Calculated properties

1. Mo at the Σ5 (210)[001] symmetric tilt grain boundary in fcc Ir, number of solute atoms per unit GB area = 1.21 nm⁻²: r²SCAN (remark: this method missed its lab check) impurity segregation energy at its preferred segregation site, relative to its preferred site in bulk iridium (negative if bound) -0.09 eV